## amorphous Hf0.77Si0.09Zr0.09Ta0.05O2.025
r²SCAN+rVV10 results
remark: a learned potential made the glass; this method failed its lab check; its conductivities tend to be low
Allen–Feldman thermal conductivity κ_AF at 300 K: 0.842 W m⁻¹ K⁻¹
thermal diffusivity a (T = 300 K): 0.331 mm²/s

## amorphous Nb0.57La0.43O2.07
r²SCAN+rVV10 results
remark: a learned potential made the glass; this method failed its lab check; its conductivities tend to be low
Allen–Feldman thermal conductivity κ_AF at 300 K: 0.682 W m⁻¹ K⁻¹
thermal diffusivity a (T = 300 K): 0.317 mm²/s

## amorphous C–H (95 at.% C and 5 at.% H, 2.440 g/cc)
r²SCAN+rVV10 results
remark: a learned potential made the glass; this method failed its lab check; its conductivities tend to be low
Allen–Feldman thermal conductivity κ_AF at 300 K: 1.93 W m⁻¹ K⁻¹
thermal diffusivity a (T = 300 K): 1.03 mm²/s

## amorphous Ge35Sb35Se30
r²SCAN+rVV10 results
remark: a learned potential made the glass; this method failed its lab check; its conductivities tend to be low
Allen–Feldman thermal conductivity κ_AF at 300 K: 0.179 W m⁻¹ K⁻¹
thermal diffusivity a (T = 300 K): 0.127 mm²/s

## amorphous Al73Ge27 oxide
r²SCAN+rVV10 results
remark: a learned potential made the glass; this method failed its lab check; its conductivities tend to be low
Allen–Feldman thermal conductivity κ_AF at 300 K: 1.18 W m⁻¹ K⁻¹
thermal diffusivity a (T = 300 K): 0.483 mm²/s

## amorphous Si0.85Sr0.15OxNy (N/(N+O) = 0.52)
r²SCAN+rVV10 results
remark: a learned potential made the glass; this method failed its lab check; its conductivities tend to be low
Allen–Feldman thermal conductivity κ_AF at 300 K: 0.896 W m⁻¹ K⁻¹
thermal diffusivity a (T = 300 K): 0.473 mm²/s

## amorphous In0.51Sn0.49O1.745
r²SCAN+rVV10 results
remark: a learned potential made the glass; this method failed its lab check; its conductivities tend to be low
Allen–Feldman thermal conductivity κ_AF at 300 K: 0.805 W m⁻¹ K⁻¹
thermal diffusivity a (T = 300 K): 0.323 mm²/s

## amorphous Hf0.55Sc0.25Al0.2OxNy (N/(N+O) = 0.5)
r²SCAN+rVV10 results
remark: a learned potential made the glass; this method failed its lab check; its conductivities tend to be low
Allen–Feldman thermal conductivity κ_AF at 300 K: 0.786 W m⁻¹ K⁻¹
thermal diffusivity a (T = 300 K): 0.330 mm²/s

## amorphous Zr0.57Ta0.27Al0.16O2.055
r²SCAN+rVV10 results
remark: a learned potential made the glass; this method failed its lab check; its conductivities tend to be low
Allen–Feldman thermal conductivity κ_AF at 300 K: 0.926 W m⁻¹ K⁻¹
thermal diffusivity a (T = 300 K): 0.378 mm²/s

## amorphous Si–N–H (62 at.% Si, 32 at.% N and 6 at.% H, 2.383 g/cc)
r²SCAN+rVV10 results
remark: a learned potential made the glass; this method failed its lab check; its conductivities tend to be low
Allen–Feldman thermal conductivity κ_AF at 300 K: 0.805 W m⁻¹ K⁻¹
thermal diffusivity a (T = 300 K): 0.457 mm²/s

## amorphous Se0.8Ge0.1Te0.1
r²SCAN+rVV10 results
remark: a learned potential made the glass; this method failed its lab check; its conductivities tend to be low
Allen–Feldman thermal conductivity κ_AF at 300 K: 0.128 W m⁻¹ K⁻¹
thermal diffusivity a (T = 300 K): 0.103 mm²/s

## amorphous Y70Al11Zr10Hf9 oxynitride with 12% N
r²SCAN+rVV10 results
remark: a learned potential made the glass; this method failed its lab check; its conductivities tend to be low
Allen–Feldman thermal conductivity κ_AF at 300 K: 0.885 W m⁻¹ K⁻¹
thermal diffusivity a (T = 300 K): 0.383 mm²/s

## amorphous Si71P29 oxide
r²SCAN+rVV10 results
remark: a learned potential made the glass; this method failed its lab check; its conductivities tend to be low
Allen–Feldman thermal conductivity κ_AF at 300 K: 0.783 W m⁻¹ K⁻¹
thermal diffusivity a (T = 300 K): 0.458 mm²/s

## amorphous C–H (92 at.% C and 8 at.% H, 2.359 g/cc)
r²SCAN+rVV10 results
remark: a learned potential made the glass; this method failed its lab check; its conductivities tend to be low
Allen–Feldman thermal conductivity κ_AF at 300 K: 1.78 W m⁻¹ K⁻¹
thermal diffusivity a (T = 300 K): 0.973 mm²/s

## amorphous B-H (40 at.% H, balance B, 1.435 g/cc)
r²SCAN+rVV10 results
remark: a learned potential made the glass; this method failed its lab check; its conductivities tend to be low
Allen–Feldman thermal conductivity κ_AF at 300 K: 0.414 W m⁻¹ K⁻¹
thermal diffusivity a (T = 300 K): 0.210 mm²/s

## amorphous Ge24Se38Sn11Te27
r²SCAN+rVV10 results
remark: a learned potential made the glass; this method failed its lab check; its conductivities tend to be low
Allen–Feldman thermal conductivity κ_AF at 300 K: 0.142 W m⁻¹ K⁻¹
thermal diffusivity a (T = 300 K): 0.112 mm²/s

## amorphous Ge7S50Sb33Se10
r²SCAN+rVV10 results
remark: a learned potential made the glass; this method failed its lab check; its conductivities tend to be low
Allen–Feldman thermal conductivity κ_AF at 300 K: 0.183 W m⁻¹ K⁻¹
thermal diffusivity a (T = 300 K): 0.136 mm²/s

## amorphous Ti51W22Si15Nb12 oxide
r²SCAN+rVV10 results
remark: a learned potential made the glass; this method failed its lab check; its conductivities tend to be low
Allen–Feldman thermal conductivity κ_AF at 300 K: 0.819 W m⁻¹ K⁻¹
thermal diffusivity a (T = 300 K): 0.370 mm²/s

## amorphous Ti60Al40 oxide
r²SCAN+rVV10 results
remark: a learned potential made the glass; this method failed its lab check; its conductivities tend to be low
Allen–Feldman thermal conductivity κ_AF at 300 K: 1.27 W m⁻¹ K⁻¹
thermal diffusivity a (T = 300 K): 0.493 mm²/s

## amorphous Zr0.33Si0.31Ti0.19Hf0.17O2
r²SCAN+rVV10 results
remark: a learned potential made the glass; this method failed its lab check; its conductivities tend to be low
Allen–Feldman thermal conductivity κ_AF at 300 K: 0.826 W m⁻¹ K⁻¹
thermal diffusivity a (T = 300 K): 0.359 mm²/s

## amorphous Sn0.28Ga0.27In0.27Zn0.18O1.55
r²SCAN+rVV10 results
remark: a learned potential made the glass; this method failed its lab check; its conductivities tend to be low
Allen–Feldman thermal conductivity κ_AF at 300 K: 0.784 W m⁻¹ K⁻¹
thermal diffusivity a (T = 300 K): 0.308 mm²/s

## amorphous Ti0.68Bi0.32O1.84
r²SCAN+rVV10 results
remark: a learned potential made the glass; this method failed its lab check; its conductivities tend to be low
Allen–Feldman thermal conductivity κ_AF at 300 K: 0.878 W m⁻¹ K⁻¹
thermal diffusivity a (T = 300 K): 0.361 mm²/s

## amorphous Al59Hf26Si15 oxynitride with 32% N
r²SCAN+rVV10 results
remark: a learned potential made the glass; this method failed its lab check; its conductivities tend to be low
Allen–Feldman thermal conductivity κ_AF at 300 K: 0.945 W m⁻¹ K⁻¹
thermal diffusivity a (T = 300 K): 0.401 mm²/s

## amorphous Si0.66Al0.34OxNy (N/(N+O) = 0.45)
r²SCAN+rVV10 results
remark: a learned potential made the glass; this method failed its lab check; its conductivities tend to be low
Allen–Feldman thermal conductivity κ_AF at 300 K: 1.25 W m⁻¹ K⁻¹
thermal diffusivity a (T = 300 K): 0.592 mm²/s

## amorphous Al70Mg24Hf6 oxide
r²SCAN+rVV10 results
remark: a learned potential made the glass; this method failed its lab check; its conductivities tend to be low
Allen–Feldman thermal conductivity κ_AF at 300 K: 1.38 W m⁻¹ K⁻¹
thermal diffusivity a (T = 300 K): 0.548 mm²/s

## amorphous Al0.47Si0.33Hf0.2O1.765
r²SCAN+rVV10 results
remark: a learned potential made the glass; this method failed its lab check; its conductivities tend to be low
Allen–Feldman thermal conductivity κ_AF at 300 K: 0.878 W m⁻¹ K⁻¹
thermal diffusivity a (T = 300 K): 0.393 mm²/s

## amorphous Hf0.92Si0.08OxNy (N/(N+O) = 0.16)
r²SCAN+rVV10 results
remark: a learned potential made the glass; this method failed its lab check; its conductivities tend to be low
Allen–Feldman thermal conductivity κ_AF at 300 K: 0.815 W m⁻¹ K⁻¹
thermal diffusivity a (T = 300 K): 0.326 mm²/s

## amorphous Ge14S67Se19
r²SCAN+rVV10 results
remark: a learned potential made the glass; this method failed its lab check; its conductivities tend to be low
Allen–Feldman thermal conductivity κ_AF at 300 K: 0.135 W m⁻¹ K⁻¹
thermal diffusivity a (T = 300 K): 0.104 mm²/s

## amorphous Hf0.94Y0.06O1.97
r²SCAN+rVV10 results
remark: a learned potential made the glass; this method failed its lab check; its conductivities tend to be low
Allen–Feldman thermal conductivity κ_AF at 300 K: 0.839 W m⁻¹ K⁻¹
thermal diffusivity a (T = 300 K): 0.330 mm²/s

## amorphous In0.57Zn0.22Sn0.13Ga0.08O1.455
r²SCAN+rVV10 results
remark: a learned potential made the glass; this method failed its lab check; its conductivities tend to be low
Allen–Feldman thermal conductivity κ_AF at 300 K: 0.783 W m⁻¹ K⁻¹
thermal diffusivity a (T = 300 K): 0.310 mm²/s

## amorphous Zr50Bi25W25 oxide
r²SCAN+rVV10 results
remark: a learned potential made the glass; this method failed its lab check; its conductivities tend to be low
Allen–Feldman thermal conductivity κ_AF at 300 K: 0.651 W m⁻¹ K⁻¹
thermal diffusivity a (T = 300 K): 0.303 mm²/s

## amorphous Ge50S30Sb13Si7
r²SCAN+rVV10 results
remark: a learned potential made the glass; this method failed its lab check; its conductivities tend to be low
Allen–Feldman thermal conductivity κ_AF at 300 K: 0.231 W m⁻¹ K⁻¹
thermal diffusivity a (T = 300 K): 0.151 mm²/s